{"compound": "Zr2AgAl2", "space_group": "P4/mbm", "method": "EAM (force field)", "remark": "doubtful: it relaxed to a cell whose proportions differ from the given one's by over 8%", "volume [Å³/atom]": 20}
{"compound": "BaPd2Al3", "space_group": "Cmcm", "method": "DFT (r2SCAN)", "density of states within about 0.4 eV of the Fermi level [states/eV per atom]": 0.425}
{"compound": "K2BaTa3O9", "space_group": "P-3m1", "system": "neutral Ba_{i} center, 30-atom cell, μi = μi(pure element)", "method": "r2SCAN+SOC", "defect formation energy [eV]": 4.9}
{"compound": "(010) TaWN2 surface", "space_group": "Cmc2_1", "system": "8.7 Å thick film", "method": "r2SCAN+D3(BJ)", "density of states within about 0.2 eV of the Fermi level [states/eV per atom]": 0.315}
{"compound": "Zr3TaSe8", "system": "neutral Se vacancy (site 1 of 4) in a sheet, 36-atom cell", "method": "DFT-PBEsol", "work function [eV]": 5.1}
{"compound": "ErPdAsP", "space_group": "P4/nmm", "system": "Ge_{As} center, x_Ge = 25%", "method": "DFT-PBEsol", "lattice constant a [Å]": 3.887, "lattice constant c [Å]": 9.466, "mean distance from the doped site to its 8 nearest neighbours [Å]": 2.872, "change in volume per atom [%]": -0.090}
{"compound": "Y2Cu2Te", "space_group": "P-6m2", "system": "Ni_{Cu} center (site 2 of 2), 1 of 12 replaced", "method": "DFT (r2SCAN)", "substitution energy [eV]": -0.3}
{"compound": "Fe3Pt2Ni7", "space_group": "P4/mmm", "system": "Mn_{Ni} center (next to 4 Fe and 8 Ni), 1 of 28 replaced", "method": "DFT (r2SCAN)", "substitution energy [eV]": -0.1}
{"compound": "Mn3AgN", "space_group": "P-4m2", "system": "neutral Vac_{N} center, 30-atom host supercell", "method": "DFT (r2SCAN)", "density of states within about 0.4 eV of the Fermi level [states/eV per atom]": 0.459, "net spin moment of the cell [μB]": 0.001, "largest spin moment on one atom [μB]": 3.747}
{"compound": "AcTlI", "system": "neutral Tl_{I} center in a sheet, 24-atom cell, μi = μi(pure element)", "method": "r2SCAN+rVV10", "remark": "doubtful: it includes the strain energy of another functional's geometry", "defect formation energy [eV]": 4.3}
{"compound": "MgWPt2", "space_group": "P4/mmm", "system": "Ag_{Mg} center, 1 of 8 replaced", "method": "SevenNet-l3i5 (machine-learned potential)", "substitution energy [eV]": 0.9}
{"compound": "D019 WIr3", "space_group": "P63/mmc", "system": "(10-11) surface, 9.7 Å film", "method": "PET-OMat-S (machine-learned potential)", "surface energy [J/m2]": 3.1}
{"compound": "delta-Pd2Al3", "system": "Zr_{Al} center (6-fold site), x_Zr = 11.1%", "method": "hybrid DFT (HSE06)", "density of states within about 0.4 eV of the Fermi level [states/eV per atom]": 0.268}
{"compound": "Li2In4Bi2SeS3", "space_group": "C2", "method": "hybrid DFT (HSE06)", "energy of mixing from LiIn2BiSe2 and LiIn2BiS2 in the I-4m2 structure [meV/atom]": 0.413}
{"compound": "RbAg3Te2", "space_group": "C2/m", "method": "HISS", "volume [Å³/atom]": 38}
{"compound": "SrLa2Ni9", "space_group": "R-3m", "system": "neutral Ni vacancy (site 2 of 3), 36-atom cell", "method": "DFT (r2SCAN)", "remark": "doubtful: the average over energy may be far from the value at the Fermi level itself, and can even change the other way", "density of states within about 0.4 eV of the Fermi level [states/eV per atom]": 0.788}